Compound & Case & Method & Remark & Average adsorption energy per H atom with respect to ½ H$_{2}$(g), negative for exothermic adsorption [eV] \\
\hline
a layer of atomic H on the Pd(111) surface & 10.1 H atoms/nm² & BEEF-vdW on rescaled rev-vdW-DF2 geometries & the same calculation in rev-vdW-DF2 missed its lab check on pure metals & -0.31 \\